Simulation summary

In4BAs3Sb2 in Cm, monoclinic by HSEsol+SOC (remark: doubtful: the gap is so narrow that the bands may be inverted) => electron effective mass 0.03 m_e
Ga2Na2TeSe3 in C2, monoclinic by r2SCAN meta-GGA => electron effective mass 0.24 m_e